Simulation summary

## yttrium cobalt silicide (YCo2Si2) (I4/mmm, tetragonal)
the RPA on the bulk modulus (on r2SCAN's orbitals) results
bulk modulus by the RPA: 152 GPa